Sr₂MgBi₂(100) surface [Cmc2₁, #36], film 7.3 angstroms in thickness / hybrid DFT (HSE06) / E_vac − E_VBM 3.98 eV